Simulation summary

At the r2SCAN+rVV10 level, C$_8$H$_{13}$NO$_7$ (P-1, no. 2) shows an energy offset between the first and second valence bands of 0.20 eV. According to r2SCAN+rVV10, C$_{13}$H$_{15}$FN$_2$O$_3$ (P-1, no. 2) has an energy offset between the first and second valence bands of 0.11 eV. According to r2SCAN+rVV10, Rb$_4$InI$_5$ (I4, no. 79) has an energy offset between the first and second valence bands of 1.22 eV. At the r2SCAN+rVV10 level, KTl5Br6 (C2/m) shows an energy offset between the first and second valence bands of 0.21 eV. According to r2SCAN meta-GGA, ordered Hf$_{0.5}$Ti$_{0.5}$O$_2$ (P1, no. 1) has an energy offset between the first and second valence bands of 0.04 eV. At the r2SCAN+rVV10 level, Cs$_3$Nb$_2$S$_{11}$ (P2$_1$/c, no. 14) shows an energy offset between the first and second valence bands of 0.00 eV. At the r2SCAN meta-GGA level, LiPdPSe$_4$ (I4/mcm, no. 140) shows an energy offset between the first and second valence bands of 0.58 eV. According to r2SCAN+rVV10, Ba$_4$AsTe$_2$Cl (P2/m, no. 10) has an energy offset between the first and second valence bands of 0.00 eV. At the r2SCAN meta-GGA level, Li$_2$CrO$_4$ (R-3, no. 148) shows an energy offset between the first and second valence bands of 0.00 eV. At the r2SCAN meta-GGA level, orthorhombic perovskite SrHfO$_3$ (Pnma, no. 62) shows an energy offset between the first and second valence bands of 0.00 eV. According to r2SCAN meta-GGA, Ba$_2$PoF$_8$ (Imm2, no. 44) has an energy offset between the first and second valence bands of 0.56 eV. At the r2SCAN+rVV10 level, MgSb$_2$H$_4$F$_{16}$ (P-1, no. 2) shows an energy offset between the first and second valence bands of 0.00 eV. According to r2SCAN+rVV10, CsMgCd$_3$As$_3$ (Pmm2, no. 25) has an energy offset between the first and second valence bands of 0.00 eV. At the r2SCAN+rVV10 level, C$_{14}$H$_{14}$N$_4$O$_3$S (P2$_1$, no. 4) shows an energy offset between the first and second valence bands of 0.00 eV. At the r2SCAN+rVV10 level, C14N4Cl4F6 (P-1) shows an energy offset between the first and second valence bands of 0.14 eV. At the r2SCAN+rVV10 level, C$_{10}$H$_7$F$_3$N$_2$O$_2$ (P2$_1$, no. 4) shows an energy offset between the first and second valence bands of 0.19 eV.